We ran r2SCAN + a Boltzmann size-effect model on lanthanum palladium silicide (LaPd2Si2) (#139) ((111) surface orientation, [1-10] transport direction, no grain boundaries, purely diffuse surface scattering) (remark: not checked against measurements; its bulk resistivity comes from a calculation that missed its lab check) and found that its 295 K resistivity of a square nanowire, 5 nm × 5 nm cross-section is 54.9 μΩ·cm, its 295 K resistivity of a square nanowire, 10 nm × 10 nm cross-section is 40.4 μΩ·cm and its 295 K resistivity of a square nanowire, 20 nm × 20 nm cross-section is 32.6 μΩ·cm. We ran PBEsol + a Boltzmann size-effect model on rock-salt NbC (Fm-3m) (averaged over orientations, single crystal with fully diffuse surfaces) (remark: not checked against measurements; its bulk resistivity comes from a calculation that missed its lab check) and found that its 295 K resistivity of a square nanowire, 5 nm × 5 nm cross-section is 31.8 μΩ·cm, its 295 K resistivity of a square nanowire, 10 nm × 10 nm cross-section is 24.4 μΩ·cm, its 295 K resistivity of a square nanowire, 20 nm × 20 nm cross-section is 21.0 μΩ·cm and its 295 K resistivity of a square nanowire, 50 nm × 50 nm cross-section is 19.1 μΩ·cm.